a thermal average over PBEsol's bands (fitted to HSE06's, with spin-orbit coupling) run on alphaII-VO5P, carriers: holes finished: holes' conductivity mass on HSE06's bands = 7.639 mₑ
a thermal average over PBEsol's bands (fitted to HSE06's) run on CdMg5S6 [C2/m] finished: holes' conductivity mass on HSE06's bands = 0.638 mₑ